Simulation summary

We ran ωB97M-V/SMD//B3LYP-D4 on the aqueous cleavage of the Ga-N bond of GaCl2(H2O)-NHGa(OH)2(H2O) (a cluster model of GaN) by F⁻ (3 further explicit waters, etchant at 1 mol/L, a path on which the metal first binds the new group) (remark: this method missed its lab check; the change with temperature is unreliable; the metal has fewer neighbors than in many solids, so may react far more easily than its film; the metal may hold too few waters; ωB97M-V's barriers on metals are below measured ones; forms with a further bridge, which can be much lower, were left out) and found that its maximum Gibbs energy rise from the reactants or any minimum to a later transition state at 80 °C is 57.7 kJ mol⁻¹ and its log10 of the reaction rate per bond in 1/s from the Eyring equation at 80 °C with 1 M etchant is 4.3. When dicobalt hexacarbonyl tert-butylacetylene adsorbed on α-cristobalite SiO2(101) with 4.9 F per nm² (coverage 0.61 per nm², intact) is calculated with r²SCAN+rVV10 (remark: not checked against measurements), the adsorption energy E_ads (negative = exothermic) is -0.74 eV. We ran DFT-r2SCAN on an O atom (bonded to 3 In and 1 Zn; 3.74 Å from the defect) at an O vacancy (charge +2; the missing O was bonded to 3 In; nearest metals In at 2.4 Å, In at 2.5 Å, In at 3.0 Å, Zn at 3.1 Å and In at 3.2 Å) in a-InGaZnO (In:Ga:Zn = 3:1:1) (remark: such values missed their lab check; a learned potential made the glass) and found that its NQCC C_Q for ¹⁷O is 2.35 MHz and its electric-field-gradient (EFG) asymmetry η is 0.72. We ran rev-vdW-DF2 on Si3H8* → SiH3SiHSiH3* + H* on the Si-terminated NiSi2(111) surface with 1.7 PF3/nm² preadsorbed (1.15 nm² cell) (remark: this method missed its lab check on clean surfaces' barriers; it binds differently on the clean surface) and found that its ΔΔE_TS (covered − clean, each vs. gas phase) is 0.03 eV. When the reaction TiCl4(g) + 11/6 (CH3)2NNH2(g) → TiN(s) + 11/6 CH3NCH2(g) + 1/6 N2(g) + 4 HCl(g) + 1/2 NH3(g) is calculated with rev-vdW-DF2 (remark: this method missed its lab check, putting depositions too far uphill), the ΔE_elec of reaction is 1.58 eV, the free energy change of the reaction at 200 °C, 1 bar of each gas is -1.43 eV, the free energy change of the reaction at 300 °C, 1 bar of each gas is -1.93 eV and the free energy change of the reaction at 400 °C, 1 bar of each gas is -2.45 eV. When a single Cu atom adsorbed at a close-packed step of V(110) is calculated with RPBE (remark: the same calculation in r2SCAN+rVV10 missed its lab check on metal adatoms; the program warned about an electronic state), the atomic adsorption energy at the ascending step edge, relative to the free atom (negative if bound) is -3.397 eV. When Y diffusion via vacancies in AlV2C (P6_3/mmc) (on Al's site, paired with a vacancy of Al) is calculated with RPBE on r²SCAN geometries (remark: not checked against measurements; the host rearranges differently round the pair and the lone vacancy; in the lowest pair an atom of V has filled the Al vacancy and left its own site empty), the vacancy–solute binding energy, positive for attraction is 0.22 eV. When an H atom (of a hydroxyl; nearest O at 0.986 and 2.05 Å; its O has Ga at 1.97 Å (which has 4 O), In at 2.34 Å (5 O), In at 2.64 Å (6 O)) at an O vacancy holding two H (charge +2; as one H on metal and a hydroxyl; the missing O was bonded to 2 In and 2 Ga; nearest metals Ga at 1.8 Å, In at 2.4 Å, Ga at 2.4 Å, In at 2.4 Å and Ga at 3.4 Å) in In-Ga-O in the amorphous phase (In:Ga at. ratio 3:1) is calculated with LAK on r²SCAN geometries (remark: such values missed their lab check, which had only other elements; a learned potential made the glass), the C_Q(²H) is 0.236 MHz and the electric-field-gradient (EFG) asymmetry η is 0.06. We ran HSE06 ΔSCF on r²SCAN geometries on the Si-Ca pair (Si_{Hf}–Ca_{Hf}) in monoclinic HfO2 (P2_1/c) (charge -2, atom: Si with 4 O at 1.62 to 1.72 Å, part of the defect) (remark: such values missed their lab check; the frozen core may make Si's shifts 10 to 20% too large) and found that its Si 2p XPS chemical shift vs. Si on the Hf site (q = 0) is -0.72 eV. When the reaction Ni(iPr-amd)2* → Ni(iPr-amd)* + iPr-amd* on Al/Ni-terminated NiAl(110) precovered with 21.9 Ni per nm² (1.64 nm² cell, iPr-amd: N,N'-diisopropylacetamidinate) is calculated with RPBE//rev-vdW-DF2 (remark: the barrier may be far too high, as the path may not begin at the reactant's lowest pose; the surface itself rearranges; may include the slab's own magnetism; the program warned about an electronic state; the clean surface was searched harder than the layer; it binds differently on the clean surface), the ΔΔE_TS (covered − clean, each vs. gas phase) is -1.95 eV. We ran binary-encounter-Bethe (BEB) theory on G0W0 levels//ωB97X-D3(BJ) on gaseous Zn(CF3)2 (name: bis(trifluoromethyl)zinc) (remark: not checked against measurements) and found that its position of the maximum in the electron ionisation cross-section is 120 eV. We ran DFT-PBEsol on the band of the In-O stretch of O bonded to In and Mo (2 modes per cell) at the reacting site after the step MoO2Cl2 → MoO2Cl* + Cl* on bare bixbyite In2O3(111) (1.8 nm² cell) (remark: not checked against measurements; other bonds also changed, which the equation doesn't show; the product may have lower forms; less sure, as it couples to atoms that were held) and found that its infrared intensity per cell for polarization perpendicular to the surface is 15 km/mol. We ran DD-r²SCAN on a substitutional N impurity at the O site (N_{O}) in cubic Y2O3 (Ia-3) (net spin 1 μB at charge +4 and 2 μB at charge +3, in a metastable form at charge +3) (remark: it has rearranged away from the named sites; one charge is never the lowest (negative U); such barriers missed their lab check, and real ones can be far lower) and found that its electron capture barrier from Marcus theory (initial charge state +4) is 1.11 eV. We ran r²SCAN + one-dimensional multiphonon theory with HSE06 coupling on the vacancy-Mg pair (V_{Ga}–Mg_{Ga}) in beta-Ga2O3 (C2/m) (on the Ga site with 4 O neighbours at a mean 1.84 Å and the Ga site with 6 O neighbours at a mean 2.00 Å, net spin 2 μB at charge -2 and 1 μB at charge -3, in a metastable form at charge -3) (remark: the pair isn't bound at some charges; its two charges lie on unlike sites; such values missed their lab check badly, and real capture can be far faster) and found that its direct multiphonon-emission cross section for conduction-band electron capture at 300 K, q = -2 is 2.9e-19 cm². When a Ga atom (bonded to 4 O; 3.90 Å from the defect) at an O vacancy (charge 0; the missing O was bonded to 3 Ga; nearest metals Ga at 1.4 Å, Ga at 1.7 Å, Ga at 2.0 Å, Ga at 3.3 Å and Ga at 3.7 Å) in a-InGaZnO (In:Ga:Zn = 1:4:1) is calculated with LAK on r²SCAN geometries (remark: such values missed their lab check; a learned potential made the glass; includes a lasting rearrangement of the glass), the quadrupole interaction constant C_Q of the ⁷¹Ga nucleus is -19.1 MHz. When a C atom (bonded to 2 H, C and Ga; C-C 1.53 Å, C-Ga 2.05 Å; one of 2 alike) of intact adsorbed GaEt3 on pristine Co(0001) (coverage 1.19 per nm²) is calculated with r²SCAN+rVV10 (remark: at best metastable, as a reacted form is lower), the distance from C to its nearest bonded H neighbour is 1.10 angstrom, the longest C-H bond distance is 1.13 angstrom and the perpendicular height above the outermost heavy atom of the adsorbate-free substrate is 2.6 angstrom. We ran rev-vdW-DF2 on Mo(N(CH3)2)4 adsorbed on Mo(110) precovered with 9.1 CO per nm² (1.75 nm² cell) (remark: this method missed its lab check on clean surfaces) and found that its E_ads (negative if bound) is -2.85 eV. We ran HSE06 on r²SCAN geometries on an O atom (neighbours Ga at 1.88 Å (which has 5 O), Ga at 1.90 Å (5 O), Ga at 1.97 Å (4 O); 2.43 Å from the defect) at interstitial H (charge -1; as H on metal; nearest metals Ga at 1.6 Å, Ga at 1.7 Å, Ga at 2.7 Å, Ga at 3.1 Å and Ga at 3.1 Å) in In-Ga-O in the amorphous phase (In:Ga at. ratio 1:5) (remark: such values missed their lab check; a learned potential made the glass; usually not the lowest form at this charge) and found that its NQCC C_Q for ¹⁷O is 5.94 MHz and its electric-field-gradient (EFG) asymmetry η is 0.40. We ran HSE06 on r²SCAN+rVV10 geometries on wurtzite ZnO with Hf on 4.17% of the cation sites and compensating vacancies on 4.17% of the cation sites (stress-free, one quasi-random Zn44Hf2O48 cell, lowest unconstrained path found for polarization reversal in 48 formula units) and found that its calculated band gap (at the transition state) is 2.65 eV. When the (10-10) face of wurtzite-phase ZnO, initially adsorbate-free, following hydrogen uptake of 11.9 atoms/nm² (1.34 nm² cell) is calculated with r²SCAN+rVV10 (remark: a rebuilt layer, which a real surface needn't reach; from a provisional projection), the mean H-Zn ICOHP for added hydrogen bonded to 2 Zn is -1.76 eV and the average covalent bond order ICOBI between H and Zn for newly added H bonded to 2 Zn is 0.26. We ran DFT-r2SCAN on V_Ga near the interface of Si3N4 on the polar faces of Al0.25Ga0.75N (3.2 Å into the Al0.25Ga0.75N from interface 1, the metal face, (0001), of Al0.25Ga0.75N against Si3N4) (remark: one site in one model; the defect moves or rebonds away from this site; the same calculation in HSE06 missed its lab check) and found that its ε(+3/0) − E_VBM, Al0.25Ga0.75N is 0.25 eV. When the aqueous reaction CH3C(O)OOH + SiF3(Si(GeH3)3) → CH3COOH + SiF3(OSi(GeH3)3) (undissociated molecules at 1 mol/L in pure water, no explicit solvent) is calculated with PBE0-D3(BJ)/SMD//B3LYP-D4 (remark: checked against only a few measurements), the free energy of reaction ΔG_r (T = 25 °C) is -477.2 kJ mol⁻¹. When Sr/Zr co-substituted wurtzite GaN with cation-site fractions of 8.33% Sr and 8.33% Zr (stress-free, one quasi-random Ga40Sr4Zr4N48 cell, single domain) is calculated with DFT (LDA) (remark: the same calculation in r2SCAN+rVV10 missed its lab check), the piezoelectric tensor component d33 is 5.1 pm/V, the piezoelectric tensor component d31 is -2.5 pm/V, the piezoelectric tensor component d15 is -4.8 pm/V and the substrate-clamped piezoelectric response d33,f along c is 3.32 pm/V. We ran HSE06 at r²SCAN's lattice on the vacancy-N pair (V_{Sc}–N_{O}) in cubic Sc2O3 (Ia-3) (charge +4, C1 symmetry, local vibrational mode: the 2nd highest of 5 found about its light atoms) (remark: its lab check passed, but had no case like this) and found that its ν_harm is 1421 cm-1. We ran r²SCAN ΔSCF on r²SCAN+rVV10 geometries on a C atom (bonded to 2 F and C) of intact adsorbed hexafluorobutadiene on ZrO2(-111) (monoclinic, hydroxylated, bridging OH at 4.5 nm⁻²) (coverage 0.75 per nm²) (remark: not checked against measurements) and found that its C 1s core-level shift with respect to C bound to 2 F and another C in gaseous C4F6 is -1.89 eV, its ΔBE_initial-state(C 1s) vs. C bonded to 2 F and C in C4F6(g) is -0.75 eV and its C 1s BE shift due to final-state effects (ref. C bound to 2 F and C in C4F6 vapour) is -1.14 eV. We ran RPBE//rev-vdW-DF2 on Ru(cyclo[CH2CHCHCHCHCH])(CO)3 adsorbed on Al/Ru-terminated RuAl(110) (remark: the same calculation in rev-vdW-DF2 missed its lab check; a ligand is bound by another atom than usual) and found that its formation energy w.r.t. Ru(s) + CH4(g) + H2O(g) + H2(g) is 12.33 eV. When Al(acac)(CH3) → Al(CH3) + acac, all adsorbed on Pt(111) (acac: acetylacetonate) is calculated with harmonic transition-state theory on RPBE//rev-vdW-DF2 (remark: DFT didn't follow the whole path), the log10(k_f/s⁻¹) at 200 °C is -4.2, the log10(k_f/s⁻¹) at 300 °C is -1.1, the log10(k_f/s⁻¹) at 400 °C is 1.1 and the log10 k_b (s⁻¹ per site, unit coverages) at 300 °C is 12.1. We ran PBE0-D3(BJ)/SMD//B3LYP-D4 on the aqueous cleavage of the Si-N bond of SiF3-N(CH3)SiH3 (a cluster model of SiCN) by HF with H3O⁺ (3 further explicit waters, etchant at 1 mol/L, its parts already together, an alternative to the lowest path found, associative path) (remark: this method missed its lab check; rough, as a constrained structure stands in for a saddle; ωB97M-V's Si-N barriers are far below those from measured etch rates) and found that its maximum Gibbs energy rise from the reactants or any minimum to a later transition state at 25 °C is 56.1 kJ mol⁻¹. When the dissociation of adsorbed CH3CHCH2 into adsorbed CH2CHCH2 and adsorbed H on the Si-terminated (011) surface of PtSi (b < a < c setting) precovered with 15.8 Si per nm² (1.58 nm² cell) is calculated with r²SCAN+rVV10//rev-vdW-DF2 (remark: the same calculation in rev-vdW-DF2 missed its lab check on clean surfaces' barriers; the surface itself rearranges; the barrier may be too high, as the path starts above the reactants' lowest state; the search may have missed a lower arrangement of the layer), the activation energy from the adsorbed reactant is 2.12 eV. We ran DFT-r2SCAN on the Hf-Hf pair (Hf_{Si}–Hf_{Si}) in beta-Si3N4 (charge 0) (remark: such values missed their lab check) and found that its defect-induced change in the 1s binding energy of one nitrogen atom 3.2 Å from the center of the defect (initial-state model, relative to the perfect crystal) is -0.84 eV, its defect-induced change in the 1s binding energy of one nitrogen atom 3.3 Å from the center of the defect (initial-state model, relative to the perfect crystal) is -0.54 eV, its defect-induced change in the 2p binding energy of one silicon atom 3.8 Å from the center of the defect (initial-state model, relative to the perfect crystal) is -0.05 eV, its defect-induced change in the 2p binding energy of one silicon atom 3.9 Å from the center of the defect (initial-state model, relative to the perfect crystal) is -0.25 eV, its silicon 2p initial-state core-level shift (CLS) in binding energy with respect to the pristine crystal, for the one atom with the lower value among 2 inequivalent types 4.1 Å from the center of the defect is -0.22 eV and its initial-state Si 2p core-level binding energy shift relative to the pristine crystal for an atom 4.1 Å from the defect center (higher value of 2 inequivalent site types at that distance) is 0.01 eV. We ran r²SCAN on HSE06 geometries on the La-C pair (La_{Zr}–C_{O}) in ZrHfO4 (Pc) (polar orthorhombic phase, Hf and Zr in alternate (001) planes, charge 0, spin 1/2, on the O site with 1 Hf and 2 Zr at a mean 2.11 Å, about C1 symmetry, nucleus: O with 2 Zr at 2.00 to 2.20 Å and 1 Hf at 2.10 Å, 2.85 Å from the atom with the most spin) (remark: in a test radical the isotropic part was over 25% off the all-electron value) and found that its isotropic part of the ¹⁷O hyperfine tensor is -11.0 MHz and its ¹⁷O anisotropic HFCC A_aniso (A∥ = A_iso + 2A_aniso) is -3.57 MHz. We ran DFT-PBEsol on polar orthorhombic HfO2 (space group Pca2_1) with 3.12% of the cations replaced by La and 3.12% by V (stress-free, one quasi-random Hf30LaVO64 cell, lowest unconstrained path found for polarization reversal in 32 formula units) (remark: not checked against measurements) and found that its polarisation switching barrier is 38.3 meV per formula unit.